Computed values

When a neutral N vacancy (next to 2 Hf and 4 Ti) in HfTi4MoN6 in C2/m (36-atom cell) is calculated with r2SCAN+D3(BJ), the mean density of states in a window of roughly ±0.4 eV centred on E_F is 0.405 states/eV per atom.

When a (010)-oriented CdO2Zn surface in Pna2_1 (3.4 Å thick) is calculated with r2SCAN+D3(BJ)-ATM, the electron affinity (EA) is 4.2 eV.